First-principles data

crystal, symmetry, theory, result
C16H10CoN12, C2/m, r2SCAN+rVV10, minimum nitrogen–hydrogen bond distance d_min 1.03 Å; minimum carbon–hydrogen bond distance d_min 1.08 Å; minimum carbon–nitrogen bond distance d_min 1.16 Å; nearest-neighbour N–N distance 1.30 Å; minimum cobalt–nitrogen bond distance d_min 2.07 Å
orthorhombic ZnLaRbS3, "Cmcm, orthorhombic", r2SCAN+rVV10, minimum zinc–sulfur bond distance d_min 2.30 Å; minimum lanthanum–sulfur bond distance d_min 2.87 Å; minimum rubidium–sulfur bond distance d_min 3.37 Å
orthorhombic Fe2YGeC, "Cmcm, orthorhombic", r2SCAN meta-GGA, minimum iron–carbon bond distance d_min 1.82 Å; minimum iron–germanium bond distance d_min 2.43 Å; minimum yttrium–carbon bond distance d_min 2.59 Å
KGe5Br11, C2/m, r2SCAN+rVV10, minimum germanium–bromine bond distance d_min 2.58 Å; minimum potassium–bromine bond distance d_min 3.34 Å
orthorhombic Co4LaSi, "Cmmm, orthorhombic", r2SCAN meta-GGA, nearest-neighbour Co–Co distance 2.43 Å; minimum cobalt–silicon bond distance d_min 2.53 Å; minimum lanthanum–cobalt bond distance d_min 2.76 Å
cubic Ta3BiK4O12, "Im-3m, cubic", r2SCAN meta-GGA, minimum tantalum–oxygen bond distance d_min 1.96 Å; minimum bismuth–oxygen bond distance d_min 2.07 Å; minimum potassium–oxygen bond distance d_min 2.85 Å
rhombohedral NpMnCd2O6, "R-3, rhombohedral", r2SCAN+U, minimum neptunium–oxygen bond distance d_min 2.09 Å; minimum manganese–oxygen bond distance d_min 2.14 Å; minimum cadmium–oxygen bond distance d_min 2.19 Å
Dy2Fe17C3, R-3m, r2SCAN meta-GGA, minimum iron–carbon bond distance d_min 1.88 Å; nearest-neighbour Fe–Fe distance 2.41 Å; minimum dysprosium–carbon bond distance d_min 2.51 Å
KRu(PO4)2, P-1, r2SCAN meta-GGA, minimum phosphorus–oxygen bond distance d_min 1.48 Å; minimum ruthenium–oxygen bond distance d_min 1.91 Å; minimum potassium–oxygen bond distance d_min 2.80 Å
trigonal Ga2Au2YLa, "P-3m1, trigonal", r2SCAN meta-GGA, minimum gold–gallium bond distance d_min 2.62 Å; minimum yttrium–gold bond distance d_min 3.09 Å; minimum lanthanum–gallium bond distance d_min 3.37 Å
BaCaZnP2, Cmc21, r2SCAN+rVV10, minimum zinc–phosphorus bond distance d_min 2.34 Å; minimum calcium–phosphorus bond distance d_min 2.93 Å; minimum barium–phosphorus bond distance d_min 3.19 Å
KAgMgBr4, P21/m, r2SCAN+rVV10, minimum magnesium–bromine bond distance d_min 2.48 Å; minimum silver–bromine bond distance d_min 2.66 Å; minimum potassium–bromine bond distance d_min 3.23 Å